| crystal | space group | case | method | remark | result |
|---|---|---|---|---|---|
| SrZnOTe | Cmc21 | (100) surface, 6.4 Å film | HISS | - | ionization potential (IP) 5.61 eV |
| Ta13W3 | Amm2 | neutral H at an interstitial site, supercell size: 32 atoms | optB88-vdW | - | density of states within about 0.4 eV of the Fermi energy 1.086 states/eV per atom |
| Cu5In(10-10) surface | P-62m | t_film = 7.9 Å | SG4 | - | density of states within about 0.2 eV of the Fermi energy 0.370 states/eV per atom |
| In2Ga3P2Sb3(010) surface | Cm | t_film = 8.5 Å | PBEsol+D3(BJ) | - | calculated energy band gap 0.98 eV |
| AgAuSn8 | P2/c | - | MS2 | - | density of states within about 0.4 eV of the Fermi energy 0.435 states/eV per atom |
| Ca2AuBi(110) surface | Fm-3m | t_film = 7.9 Å | LAK | doubtful | vacuum work function 3.27 eV |
| Ca4Ag2Ga(10-11) surface | R-3m | t_film = 8.8 Å | r²SCAN | - | density of states within about 0.2 eV of the Fermi energy 0.494 states/eV per atom |
| Ga4N2PAs | Cm | (010) surface, 8.8 Å film | MS-B86bl | - | ionization potential (IP) 4.81 eV |
| Cu3Au-type Pt3Sn | - | - | rMS-RPBEl | - | density of states within about 0.4 eV of the Fermi energy 0.344 states/eV per atom |
| TiAu2Al | Fm-3m | - | EAM (force field) | - | volume per atom 17.9 Å³ per atom |
| AuAg4Ga | Amm2 | neutral Au on the Ga site, 36-atom cell, chemical potentials of the pure elements | PET-MAD-S 1.6 (machine-learned potential) | - | ΔEf -0.30 eV |
| Ti3Nb2C2N3 | I4/mmm | B dopant on a N site (next to 2 Nb and 4 Ti), on 1 of 15 sublattice sites | HISS | - | density of states within about 0.4 eV of the Fermi energy 0.289 states/eV per atom |
| YPtSi | Pnma | Lu dopant on an Y site, on 1 of 8 sublattice sites | r²SCAN | - | density of states within about 0.4 eV of the Fermi energy 0.364 states/eV per atom |
| Mg4Ag5Bi | P4/mmm | - | LDA | doubtful | density of states within about 0.4 eV of the Fermi energy 0.281 states/eV per atom |
| δ-Al3Ni2(11-20) surface | P-3m1 | t_film = 8.0 Å | r²SCAN | - | vacuum work function 4.80 eV |
| MnRhSi | Pnma | Au dopant on a Rh site, on 1 of 8 sublattice sites | HSE | - | density of states within about 0.4 eV of the Fermi energy 0.271 states/eV per atom; near-EF spin polarization -4.76 %; total spin magnetic moment of the cell 32.74 μ_B; largest local spin magnetic moment μ_spin 4.237 μ_B |
| RbSr2BiO5 | Immm | (100) surface, 6.3 Å film | r2SCAN+D3(BJ) | - | ionization potential (IP) 4.30 eV |
| Mg5Sc4 | I4/mmm | neutral Sc on the Mg site (next to 8 Mg and 4 Sc), in the scandium-rich limit, using a cell of 27 atoms | HSE | doubtful: it includes the strain energy of another functional's geometry | ΔEf 0.66 eV |
| RbK2IrH6 | Fm-3m | - | DD-RSH-CAM | - | calculated largest eigenvalue gap in the neighborhood of the Fermi level 6.494 eV; calculated energy separation between the highest filled and lowest empty states 6.494 eV |
| Ti3MoCo2 | - | (101)-cut slab, ~9 Å slab cut parallel to {310} of the cubic parent structure, with Ir occupying the outermost Co sites | PBEsol+DMFT | - | calculated energy band gap 0.00 eV |
| Rb2KMnF6 | I4/m | - | r2SCAN+rVV10 | - | largest local spin magnetic moment μ_spin 3.432 μ_B |
| AuCu3-type YbIn3(111) surface | - | t_film = 5.3 Å | LDA | doubtful | vacuum work function 3.92 eV |
| ScTiNi | Pnma | Zr dopant on a Sc site, on 1 of 8 sublattice sites | N12 | - | energy of substitution 0.08 eV |
| CuGaW2O8 | C2/c | P dopant on an O site (next to 1 Cu and 2 W), on 1 of 32 sublattice sites | r²SCAN | - | total spin magnetic moment of the cell 1 μ_B; largest local spin magnetic moment μ_spin 0.325 μ_B |